Simulation summary

r2SCAN predicts that CsClF4 (space group I4/mcm) has an average Bader volume of Cs of 36.5 Å3, an average Bader volume of Cl of 16.4 Å3 and an average Bader volume of F of 17.2 Å3. r²SCAN+rVV10 gives Hg2CdS3 (space group Cc) a C44 of 12.1 GPa, a C55 of 12.1 GPa, a C66 of 17.0 GPa, a C15 of 6.7 GPa, a C25 of -6.9 GPa and a C35 of -0.2 GPa. r²SCAN+rVV10 predicts that ReHCl6 (space group P-1) has a mh* (17° from b) of 4.5 m₀, a mh at 20° to [100] of 5.8 m₀ and a hole effective mass at 16° from the normal to the ab plane of 13 m₀. r2SCAN predicts that Pd2Ag3Au6 (space group C2/m) has a first-neighbor distance r(Ag–Au) of 2.83 Å and a first-neighbor distance r(Pd–Au) of 2.84 Å. r2SCAN gives Y2Rh4GaSi3 (space group P-4m2) an EFG tensor eigenvalue Vzz for Y of 3.79 ×10²¹ V/m², an asymmetry parameter of the electric field gradient at Y of 0.07, an EFG tensor eigenvalue Vzz for Ga of -3.00 ×10²¹ V/m², an asymmetry parameter of the electric field gradient at Ga of 0.00, a Ga NQCC (absolute value) of 12.4 MHz and a highest ν_NQR(Ga) of 6.21 MHz. r2SCAN predicts that KNb3O6(TeO3)2 (space group Pbcm) has a formation energy per atom of -2.3 eV per atom. r2SCAN predicts that Hf6CuAl2 (space group P-62m) (remark: metallic, and in good metals electrons carry most of the heat) has a Pugh ratio (K/G) of 1.71, a speed of sound (longitudinal) of 4.47 km/s, a vt of 2.56 km/s, a mean sound velocity vm of 2.85 km/s, a Debye temperature θD of 314 K and an amorphous limit of the lattice thermal conductivity of 0.73 W/m·K. r2SCAN predicts that YAg6In6 (space group Immm) has a width of the hyperbolic frequency range of 0.00 eV and an average imaginary part of the interband relative permittivity (800–2500 nm) of 45. r2SCAN gives Sr5Mg4Ga4 (space group I4/m) a Fermi-level density of states of 0.67 per eV per atom. r²SCAN+rVV10 shifted to the HSE06 gap gives C4H6N4 (space group C2/c) a long-wavelength limit of the optical refractive index n∞ of 1.83, an electronic part of the relative permittivity (εel) of 3.36, a RI at 589 nm of 1.90, a static electronic birefringence of 0.529, a refractive-index anisotropy at 589 nm of 0.599 and an Abbe coefficient of 15. HSE06 gives RbNa2NpCl6 (space group R3) a computed lowest direct bandgap of 3.85 eV. r2SCAN predicts that Ba2Ca3Si7 (space group P-62m) has a V/N of 25 Å3/atom. r²SCAN+U+rVV10 gives KCaVBr6 (space group C2/c) a DOS effective mass md* of the conduction band of 6.5 m₀, an effective density of states in the conduction band at 300 K of 4.2e+20 per cm³, a ΔE to next CB (same spin) of 0.00 eV, an E_CBM(opposite spin) − E_CBM of 1.24 eV, a hole effective mass of 6.3 m₀ and a hole DOS mass mdh of 6.3 m₀. r2SCAN predicts that pyrochlore yttrium hafnate (space group Fd-3m) has a mean net atomic charge of Y from Bader analysis of 2.29 e, a mean net atomic charge of Hf from Bader analysis of 2.72 e and a mean net atomic charge of O from Bader analysis of -1.43 e. r2SCAN predicts that PtGa3 (space group Cmcm) has an intraband plasma frequency of 5.36 eV, a √⟨v_F²⟩ of 8.72 ×10⁵ m/s, a ρ0λ product of 15.4 ×10⁻¹⁶ Ω m², an ωp,min of 4.68 eV, a maximum plasma frequency of 6.46 eV and a resistivity–mean free path product along the best axis of 11.0 ×10⁻¹⁶ Ω m². r²SCAN+rVV10 gives RaHfAs2 (space group R-3m) an intensity reflection coefficient at 450 nm of 28 %, an intensity reflection coefficient at 550 nm of 40 %, an intensity reflection coefficient at 633 nm of 41 % and an intensity reflection coefficient at 650 nm of 41 %.